crystal & symmetry & case & functional & remark & result \\
\hline
diffusive transport of N in a bulk bcc W matrix & - & - & DFT-r2SCAN & this method missed its lab check & activation energy including any defect formation 0.82 eV \\
aqueous cleavage of the Ge-Ge bond of Ge(OH)2-Ge on an edge of a ten-atom cage cut from germanium and capped with H, as on a (100) face (a cluster model of germanium) by water & - & in pure water, 3 extra waters treated explicitly, direct reaction without adduct formation, not the most favorable pathway found & r2SCAN-D4/SMD//B3LYP-D4 & this method missed its lab check; ωB97M-V's barriers for Ge and SiGe are far above those from measured etch rates & Gibbs energy barrier at 25 °C (largest rise from the reactants or any minimum reached first) 115.2 kJ/mol \\
O vacancy near the interface of SiO$_2$ on Si$_{0.75}$Ge$_{0.25}$(001) at the in-plane lattice constant of Si & - & 5.7 Å into the amorphous SiO2 from interface 1, total charge +1, reaction: Si-H-Si → Si-Si + H on a nearby anion & r2SCAN + harmonic transition-state theory & one path at one site in one model; only H's modes are counted; no tunnelling; not checked against measurements & kinetic isotope effect on the forward rate, hydrogen over deuterium (at 125 °C) 1.7; kinetic isotope effect on the forward rate, hydrogen over deuterium (at 400 °C) 1.5 \\
boron adatom on rhenium (0001) & - & - & r2SCAN+rVV10 & not checked against measurements & adsorption energy from the free atom (negative if bound) -6.419 eV \\
C on Si's site near the interface of SiO2 on 4H-SiC(1-100) & - & 1.3 Å into the amorphous SiO2 from interface 1, at a site bonded to 4 O & HISS & one site in one model; one charge is only metastable; the same calculation in HSE06 missed its lab check & transition level above valence band of 4H-SiC (+1/0) -0.14 eV \\
β-Ga2O3 (C2/m) with S on 1.11% of the O sites (6.3×10²⁰ cm⁻³) & - & periodic array of neutral dopants, site beside 3 Ga (1 of them tetrahedral), at the undoped r2SCAN lattice, no spin-orbit coupling & DFT-r2SCAN & not checked against measurements & band velocity relative to the undoped band's (corrected for the array's band folding, conduction band, at the level that one electron per dopant would reach) 1; spectral weight kept by the unfolded band (conduction band, at the level that one electron per dopant would reach) 98 %; share of the band on S (conduction band, at the level that one electron per dopant would reach) 0.8 %; share of the band on the replaced atom before doping (conduction band, at the level that one electron per dopant would reach) 0.6 % \\
hydroxylated α-Al$_2$O$_3$(0001) surface with 15.3 bridging OH groups per nm² & - & ordered monolayer of the aminosilane C16H34F3NSi (O-H* + R-SiMe2(NMe2) → O-SiMe2R* + HNMe2, R = 12,12,12-trifluorododecyl), molecules packed at 2.56 per nm², 2 to a cell & rev-vdW-DF2 & - & number of gauche bonds in the tails 0 per cell; mean number of bonds to the surface 1 per molecule; mean bond length from the molecule's Si to the surface's O 1.68 Å \\
monoclinic Ga$_2$O$_3$ & - & defect pair of a substitutional Si impurity at the Ga site and a substitutional Mg impurity at the Ga site (SiGa–MgGa), charge +1, spin 1/2, on the Ga site with 4 O at a mean 1.84 Å and the Ga site with 6 O at a mean 2.00 Å, about C1 symmetry, nucleus: Ga with 6 O at 1.94 to 2.09 Å, 2.09 Å from the atom with the most spin & r2SCAN on HSE06 geometries & - & quadrupole coupling eQVzz/h of ⁶⁹Ga 17.0 MHz; net spin on the atom (in its Voronoi cell) -0.007 electrons \\
amorphous In-Ga-Zn oxide (In:Ga:Zn = 3:2:1) & - & O atom (bonded to 2 In and 1 Ga; 2.80 Å from the defect) at an O vacancy holding one H (charge +1; as H on metal; the missing O was bonded to 2 In, 1 Ga and 1 Zn; nearest metals Ga at 1.9 Å, Zn at 2.1 Å, In at 2.3 Å, In at 2.7 Å and In at 3.2 Å) & HSE06 on r2SCAN geometries & such values missed their lab check; a learned potential made the glass & quadrupole coupling C_Q of ¹⁷O 3.44 MHz \\
amorphous indium gallium zinc oxide with an atomic ratio of In:Ga:Zn = 3:1:2 & - & Ga atom (bonded to 4 O; 2.25 Å from the defect) at interstitial H (charge -1; as a hydroxyl; nearest metals Ga at 2.3 Å, In at 2.6 Å, In at 2.8 Å, In at 2.8 Å and Ga at 3.0 Å) & LAK on r2SCAN geometries & such values missed their lab check; a learned potential made the glass; it may ionize in a larger cell; metals trap two of the electrons, and in HSE06 such forms are almost never as stable as charge +1 & quadrupole coupling C_Q of ⁷¹Ga -16.4 MHz \\
a free-standing (210) film of 8 cation layers cut from antipolar orthorhombic (Pbca) Hf0.5Zr0.5O2 & - & indexed on a 10.0 × 5.2 × 5.1 Å cell, Hf and Zr in alternate planes, with 6 H2O taken up on each face per 73 Å² cell & r2SCAN+rVV10 & not checked against measurements; sensitive to the arrangement of H & mean bond length of O bound to 3 cations (at the face with the higher vacuum level) 2.10 Å; mean Bader charge of O bound to 3 cations (at the face with the higher vacuum level) -1.31 e; mean bond length of OH bound to 1 cation (at the face with the higher vacuum level) 2.10 Å; mean Bader charge of OH bound to 1 cation (at the face with the higher vacuum level) -0.68 e; mean bond length of OH bound to 2 cations (at the face with the higher vacuum level) 2.16 Å; mean Bader charge of OH bound to 2 cations (at the face with the higher vacuum level) -0.69 e \\
interstitially incorporated Zn in amorphous La$_2$O$_3$ & - & in charge state +2, E$_F$ = (E$_{VBM}$ + E$_{CBM}$)/2, averaged over the most favourable site per cell & HSE06 on r2SCAN geometries & not checked against measurements; a learned potential made the glass; the glass settled further in some cells & solution energy (against a free Zn atom) -1.95 eV \\
O vacancy near the amorphous La$_2$O$_3$/amorphous SiO$_2$ interface & - & d = 6.1 Å into a-La$_2$O$_3$ from interface 1, 4 La nearest neighbors, E$_F$ − E$_V$(a-La$_2$O$_3$) = 0, O$_2$-molecule chemical potential & HISS & one site in one model; a nearby site is lower; a lower state of another sort isn't counted; a lower structure may be missing; not checked against measurements & formation energy (charge +2) -1.91 eV \\
the reaction WO2Cl2* → WOCl2* + O* on Si-terminated tetragonal WSi2(112) precovered with 14.5 Si per nm² & - & 1.24 nm² cell & optB88-vdW//rev-vdW-DF2 & the same calculation in rev-vdW-DF2 missed its lab check on clean surfaces' barriers; the saddle has no imaginary mode on a rigid slab; the search may have missed a lower arrangement of the layer; the saddle is mainly another motion than the bond's breaking & energy of the transition state relative to the gas-phase reactant -1.58 eV; energy of the transition state less that on the clean surface, both relative to the gas 0.37 eV \\
amorphous InGaZnO4 of low density (4.75 g/cm³) & - & O atom (neighbours Ga at 1.87 Å (which has 4 O), In at 2.07 Å (5 O), In at 2.24 Å (6 O); 1.81 Å from the defect) at an O vacancy (charge +2; the missing O was bonded to 2 In and 1 Ga; nearest metals Ga at 2.1 Å, In at 2.3 Å, In at 3.2 Å, In at 3.2 Å and Zn at 4.0 Å) & r2SCAN with half a core hole & such values missed their lab check; a learned potential made the glass; includes a lasting rearrangement of the glass & shift of the onset of the O K-edge absorption (relative to the same atom without the defect) 0.50 eV; shift of the centroid of the O K-edge absorption (relative to the same atom without the defect) 0.12 eV \\
reaction Cu(hfac)(cod)(g) + 11/4 O2(g) → Cu(s) + cod(g) + 5/4 CF4(g) + 15/4 CO2(g) + HF(g) & - & cod: 1,5-cyclooctadiene, hfac: hexafluoroacetylacetonate & ωB97M-V with measured sublimation enthalpies & this method missed its lab check & reaction enthalpy at 298 K -13.13 eV \\
near-interface hydrogen interstitial in a-Al$_2$O$_3$/ML-MoS$_2$ & - & 0.4 Å into the monolayer MoS2 from interface 2, bonded to 1 S at charge +1, bonded to 1 S at charge -1 & HSE06+D3(BJ) & one site in one model; this method missed its lab check & effective correlation energy U (charge 0) 0.19 eV \\
single Zr adatom at a close-packed step of fcc Co(100) & - & - & transition-state theory on RPBE & the same calculation in r2SCAN+rVV10 missed its lab check on barriers & rate per path of hopping along the step's foot (25 °C) 3.7e+09 s⁻¹; rate per path of hopping along the step's foot (100 °C) 1.2e+10 s⁻¹; rate per path of hopping along the step's foot (250 °C) 4.7e+10 s⁻¹ \\
monoclinic HfO$_2$ & P2$_1$/c, No. 14 & defect pair of a substitutional Sn impurity at the Hf site and a substitutional C impurity at the O site (SnHf–CO), O sublattice position coordinated by 4 Hf atoms, mean separation 2.20 Å, total spin magnetization 1 μB (charge state -1), 0 μB (charge state -2) & DFT-HSE06 & one charge is never the lowest (negative U); such values missed their lab check & emission width at 0 K (electron capture at charge -1) 0.50 eV \\
PH$_3$* → PH$_2$* + H* on Rh(100) & - & - & RPBE//rev-vdW-DF2 & the saddle is mainly another motion than the bond's breaking & activation barrier from the adsorbed reactant 0.06 eV; energy of the transition state relative to the gas-phase reactant -1.13 eV \\
zinc-blende GaAs & F-43m & Pt on Ga's site, charge -2, spin 1/2, about Cs symmetry, nucleus: Ga with 4 As at 2.42 to 2.47 Å, 3.89 Å from the atom with the most spin & DFT-HSE06 & the isotropic part lacks core polarization & isotropic ⁶⁹Ga hyperfine coupling a 114 MHz; axial ⁶⁹Ga hyperfine coupling b (A∥ = a + 2b) 4.29 MHz \\
interstitial hydrogen close to the interface of o-Hf$_{0.5}$Zr$_{0.5}$O$_2$(100) with amorphous Al$_2$O$_3$ & - & o-Hf$_{0.5}$Zr$_{0.5}$O$_2$, d = 6.4 Å from interface 1, coordinated by 1 O for q = +1 and by 1 Hf + 2 Zr for q = -1 & DFT-r2SCAN & one site in one model; shallow levels aren't counted & stable charge with the Fermi level at the VBM of orthorhombic Hf0.5Zr0.5O2 1 e; stable charge with the Fermi level at the CBM of orthorhombic Hf0.5Zr0.5O2 -1 e \\
MgO & - & defect pair of a substitutional N impurity at the O site and a substitutional B impurity at the Mg site (NO–BMg), q = -1, S = 1/2, approximate Cs symmetry & DFT-HSE06 & this charge is never the stable one & net spin on all the B atoms 0.67 electrons; net spin on all the Mg atoms 0.04 electrons; net spin on all the N atoms 0.05 electrons; net spin on all the O atoms 0.24 electrons \\
[Sn(C$_2$H$_6$O$_7$P$_2$)(OH)(H$_2$O)]⁻(aq) & - & seesaw, singlet, ligand bound by 2 phosphoryl O, protonated at alcohol O and phosphoryl O ×2; ligand, in any protonation state: 1-hydroxyethane-1,1-diphosphonate & ωB97M-V/SMD//B3LYP-D4 with 12 explicit outer waters & - & total intrinsic atomic orbital charge on the outer waters -0.29 e \\
diamond cubic Si & Fd-3m & interstitial Cl, charge 0, spin 1/2, about C2 symmetry, nucleus: Si with 4 Si at 2.30 to 2.38 Å, 2.37 Å from the atom with the most spin, mean of 2 alike & r2SCAN on HSE06 geometries & the cell is far too small for this state; sensitive to the k-mesh; the isotropic part lacks core polarization & isotropic ²⁹Si hyperfine coupling a -19.6 MHz; axial ²⁹Si hyperfine coupling b (A∥ = a + 2b) -1.00 MHz \\
gas-phase ligand exchange Rh(Me-amd)(CO)2 + GeH4 → RhH(CO)2 + GeH3N(C(CH3)(NCH3))(CH3) & - & Me-amd: N,N'-dimethylacetamidinate & PW6B95-D3(BJ)//ωB97X-D3(BJ) & not checked against measurements; the saddle lies below the separated products & activation enthalpy at 298 K (from separated reactants, singlet path) 57.6 kJ/mol \\
Ta_n cluster (n = 2) on silylated α-cristobalite SiO$_2$(101) (OSiMe3 coverage 2.4 nm⁻², OH coverage 2.4 nm⁻²) & - & - & r2SCAN+rVV10 & this method missed its lab check; reactions weren't searched for, so a lower one may exist & energy of a form that breaks surface bonds, relative to the lowest intact form -3.61 eV \\
4H-SiC(0001), with one OH on each top Si atom & - & band of the bend of OH bonded to Si (9 modes per cell) at the reacting site before the step O-H* + MoO2Cl2 → O-MoO2Cl* + HCl, 1.0 nm² cell & r2SCAN+rVV10 & an idealized termination & harmonic wavenumber of the band's lowest mode 990 cm-1; harmonic wavenumber of the band's highest mode 1054 cm-1; harmonic wavenumber (as seen by a field normal to the surface) 1054 cm-1; harmonic wavenumber (as seen by a field parallel to the surface) 1048 cm-1 \\
amorphous ternary oxide containing indium and zinc in a mole ratio of 1 to 2 & - & O atom (bonded to 1 In and 3 Zn at 1.92 to 2.22 Å), pristine, quenched model 6 & LAK on r2SCAN geometries & such values missed their lab check; a learned potential made the glass & quadrupole coupling C_Q of ¹⁷O -1.97 MHz \\
polar orthorhombic (Pca21) Hf0.5Zr0.5O2 with La on 12.5% of the cation sites and compensating vacancies on 3.12% of the O sites & - & (111) film at 0% biaxial strain, one quasi-random Hf14Zr14La4O62 cell, lowest unconstrained path found for polarization reversal in 32 formula units & HSE06 on r2SCAN+rVV10 geometries & not checked against measurements; the saddle is unconfirmed; may be too low & switching barrier 64.5 meV per formula unit \\
titanium on the hafnium site near the interface of a-HfO$_2$ on a-InGaZn$_4$O$_7$ & - & layer: amorphous HfO$_2$, distance from interface 1: 0.7 Å, bonded atoms: 5 O & DFT-r2SCAN & one site in one model; shallow levels aren't counted & stable charge across the gap of amorphous InGaZn4O7 0.00 e \\
bare ZrN(100) & - & 0.84 nm² cell & RPBE//r2SCAN+rVV10 & - & work function 2.13 eV \\